[hybrid DFT (HSE06)] HgBe3S2Se2 (space group Cmm2, orthorhombic): energy of formation = -0.76 eV/atom
[DFT (PBEsol)] BeZnSi2Sb4 (space group I-4, tetragonal) (remark: doubtful): mean electronic relative permittivity = 15.35, long-wavelength refractive index (mean over directions) = 3.918
[r2SCAN+D3(BJ)-ATM] ilmenite-type ZnTiO3 (space group R-3), +2.25% uniaxial strain along [0001] (remark: without LO-TO splitting): top optical phonon = 706 cm-1
[DFT (r2SCAN)] Au2In3Ag (space group P-4m2, tetragonal): resistivity from phonons at 300 K (in the basal plane) = 10.27 μΩ cm, resistivity from phonons at 300 K (along c) = 12.42 μΩ cm, electron-phonon coupling constant λ = 0.518, electrons' mean free path at 300 K = 10.80 nm